Calculated properties

According to rev-vdW-DF2, a 2D sheet of MnIrCl₆ (space group #5) (2 monolayers) has a cleavage energy of 0.2 J/m2. At the PBEsol level, rubidium calcium chloride (100) (space group #127) (film 3.7 angstroms in thickness) shows an ionization energy of 6.6 eV.